compound	space group	theory	remark	Sc6GaTe2–Zr6GaTe2 mixing energy (P-62m endmembers as reference) [meV atom⁻¹]
GaSc2Zr4Te2	Amm2	SCAN	doubtful: it includes the strain energy of another functional's geometry	-19.47